DFT results

## CsNiCl$_3$ (space group P6$_3$/mmc), neutral vacancy on the Cs sublattice ($\mathrm{V_{Cs}}$), 30-atom cell, from the pure elements
PBEsol results
formation enthalpy: 4.20 eV

## CsGeBr$_2$Cl (010) surface (space group Cm), 8.0 Å film
BLYP results
ionization potential: 5.82 eV

## NbSe$_2$ (space group P6$_3$/mmc), two-dimensional (2D) nanosheet, 2 layers
LDA results
density of states within about 0.2 eV of the Fermi energy: 0.898 states/eV per atom

## γ-CuI (space group F-43m), (110) surface, 19.0 Å film
HSEsol results
conduction band minimum below the vacuum level: 2.96 eV
measured: CuI (F-43m): electron affinity 3 eV

## Hf$_2$InC MAX phase, neutral vacancy on the In sublattice ($\mathrm{V_{In}}$), 32-atom cell, from the pure elements
PBEsol results
formation enthalpy: 3.03 eV

## InGaS3 (space group Cc), (010) surface, 6.7 Å film
rSCAN results
ionization potential: 6.74 eV

## MoSeTe (space group P6$_3$mc), substitutional Sb on the Se site ($\mathrm{Sb_{Se}}$), under +1% of biaxial strain in the (0001) plane, 1 in 8
SevenNet-l3i5+D3(BJ) (machine-learned potential) results
energy of substitution: 1.20 eV

## ordered TiSi$_{0.875}$Ge$_{0.125}$ (space group P2/m), neutral vacancy on the Si sublattice ($\mathrm{V_{Si}}$) (site 1 of 5), 32-atom cell, from the pure elements
LDA results
remark: doubtful: it includes the strain energy of another functional's geometry
formation enthalpy: 2.38 eV

## Ta$_5$NbN$_6$ (space group Cm), neutral vacancy on the Ta sublattice ($\mathrm{V_{Ta}}$) (site 1 of 4), 24-atom cell
PBE results
average outward displacement of the defect's nearest neighbors: 0.073 angstrom
max. displacement of host atoms: 0.131 angstrom

## B20 NiSi (001) surface, 9.0 Å film
WC results
work function: 4.79 eV
measured: NiSi (Pnma): work function 4.82 eV

## β-NaFeO2-type MgSiN$_2$
MACE-MPA-0 (machine-learned potential) results
volume: 10.9 Å³/atom

## O'3-NaNiO2 (space group C2/m), (100) surface, 7.5 Å film
SevenNet-l3i5 (machine-learned potential) results
surface formation energy: 1.08 J/m^2

## AuCuIn$_4$ (100) surface (space group I422), 10.2 Å film
PET-MAD-S 1.6 (machine-learned potential) results
surface formation energy: 0.58 J/m^2

## Ti2NbVO8 (space group C222)
PBEsol results
density of states within about 0.4 eV of the Fermi energy: 0.387 states/eV per atom
spin polarization near the Fermi level: 75.27 %
largest on-site spin moment: 1.496 μB
ΔE$_{mix}$ vs. P21 TiVO$_4$ and P21 TiNbO$_4$: -35.46 meV/atom

## TiCuAl$_4$ (space group I$\bar{4}$m2)
PBE results
cell length a: 3.930 angstrom
unit-cell edge length c: 23.58 angstrom

## La3YO6 (space group P3m1), Cl substituting for O (site 3 of 6), 1 in 18
LDA results
remark: doubtful
energy of substitution: 3.48 eV